Computed values

A 2D form of Nb3VTe8 (space group R-3m) (1 layer) was studied in HSE06+D3(BJ) (remark: not the ground state), where its N(E) within ~0.2 eV of E_F equals 0.212 states/eV per atom, its near-E_F spin polarization equals -5.42 % and its maximum site-projected spin moment equals 2.397 μB.
Sc3RuPt2 (space group P4/mmm) was studied in PBEsol, where its N(E) within ~0.2 eV of E_F equals 0.369 states/eV per atom, its Hill shear modulus equals 58.67 GPa, its E_Hill equals 156.6 GPa, its elastic constant C11 equals 220.4 GPa, its elastic constant C12 equals 143.0 GPa and its elastic constant C13 equals 111.2 GPa.
A neutral Pt_i center in Pt5GaP (space group P4/mmm) (28-atom cell) was studied in r²SCAN+SOC, where its N(E) within ~0.4 eV of E_F equals 0.337 states/eV per atom.
Co2Pt2Cu (space group Imm2) was studied in HSE06 (remark: doubtful: it includes the strain energy of another functional's geometry), where its ΔH_f equals -0.2 eV/atom.